(1 1 0)-oriented Pd₈Si₂P surface in C2/m, t_film = 3.9 Å by HSE -> work function 4.60 eV
(1 1 0)-oriented W₅As₄ surface in I4/m, t_film = 6.8 Å by optPBE-vdW -> work function 4.29 eV